Crystal, Space group, Case, Method, Result
Mg2SnO4, P-3m1, -, r2SCAN, volume per atom 12.0 Å^3/atom
SnHfO4, Cmmm, -, "AMSET without the carriers' screening of phonons (r²SCAN's bands fitted to HSE06's, with spin-orbit coupling)", μ_n at 600 K from AMSET 24 cm²/Vs; AMSET power factor at 600 K and optimal electron doping 1.8 μW/(cm K²); Seebeck coefficient calculated with AMSET at 600 K and an electron concentration of 10¹⁹ cm⁻³ -219 μV/K; maximum figure of merit zT under electron doping at 600 K using an assumed lattice thermal conductivity 0.10; second-best-axis μ_n at 600 K computed with AMSET 26 cm²/Vs; electron POP scattering rate at 600 K (undoped crystal) 189.4 per ps
BaH(OH), Pnma, temperature: 300, Boltzmann equation in r²SCAN, average phonon linewidth-to-frequency ratio at room temperature from the Boltzmann transport equation with r2SCAN 23.87 %
MoTa2S6, Cm, -, optB86b-vdW, density 6.41 g/cc; decomposition energy (negative if stable) 11 meV per atom; density of states at the Fermi energy 0.58 per eV per atom